Computed values

Crystal, Symmetry, Case, Method, Remark, Result, experimental value
AlSc₂N₃, C2/m, -, MACE-MPA-0 (machine-learned potential), -, lowest zone-center optical phonon frequency (negative if imaginary) 64.51 cm-1, -
Zn₂BeS₃, P3m1, -, HSE06@PBE, -, calculated band-gap energy 4.01 eV, -
ordered Mg₀.₂₅Zn₀.₇₅SiO₃, C2, -, PBE+D3(BJ), doubtful: it includes the strain energy of another functional's geometry, mixing energy relative to MgSiO₃ and ZnSiO₃ in the C2/c structure -86.27 meV atom⁻¹, -
W2Mo, -, "(001) film, about 14 Å thick, with Ta for the outermost W", DFT (r2SCAN), -, electronic DOS in a window of about ±0.2 eV centered on the Fermi energy 0.824 states/eV per atom, -
CoIn₂Na₃O₆, C2/m, -, DFT (r2SCAN), -, ΔH_f -1.77 eV/atom, -
ScInN2, R-3m, -, PET-OMat-S (machine-learned potential), -, bulk modulus B_0 176 GPa, -
Sn₂NiPtZr₂, R3m, -, MACE-MPA-0 (machine-learned potential), -, ΔH_f -0.84 eV/atom, -
Ti₂CN, R3̄m, "(112̄0) face, 7.6 Å film", PET-OMAD-S (machine-learned potential), -, surface formation energy 3.50 J m⁻², -
CuNi3, Pm-3m, -, LAK, -, electronic DOS in a window of about ±0.4 eV centered on the Fermi energy 0.962 states/eV per atom; spin polarization near E_F -70.75 %; maximum spin magnetic moment on a single atom 0.679 μB, -
wurtzite aluminum phosphide, -, "(101̄0) face, 10.0 Å film", HSE06@PBE, -, calculated band-gap energy 2.59 eV, "bulk AlP (F-43m): band gap 2.45 eV (300 K, indirect)"
zinc-blende gallium phosphide, F4̄3m, "(1 1 0) face, 9.7 Å film", DFT (LDA), doubtful: it includes the strain energy of another functional's geometry, surface formation energy 0.98 J m⁻², "surface energy 1.9 J/m² (zinc-blende, (110) face)"
CuBiOTe, P4/nmm, "(100) surface, 8.0 Å film", DFT-PBE, -, EA 3.70 eV, -
Sc2YInO6, R3, -, DFT-PBEsol, -, volumetric mass density 5.186 g/cm3; average distance from each atom to its closest neighbor 2.104 Å; a-axis lattice constant 5.482 Å; length of lattice vector c 14.38 Å; mean separation ⟨d⟩ between indium and its 6 closest neighbors 2.193 Å; mean separation ⟨d⟩ between yttrium and its 6 closest neighbors 2.269 Å, -
double perovskite OsNaBa₂O₆, -, "neutral vacant barium site (Va_Ba), 30-atom cell, from the pure elements", MACE-MPA-0 (machine-learned potential), -, E_f 6.03 eV, -
fcc platinum, -, "(0 0 1) face, 5.9 Å film", DFT-PBE, -, electronic DOS in a window of about ±0.2 eV centered on the Fermi energy 1.852 states/eV per atom, -
GeSSe, -, 2D sheet, DFT-PBE, -, a-axis lattice constant 3.541 Å; average distance from each atom to its closest neighbor 2.495 Å; vertical height h between the lowest and highest atoms 2.907 Å; mean separation ⟨d⟩ between germanium and its 6 closest neighbors 2.509 Å, -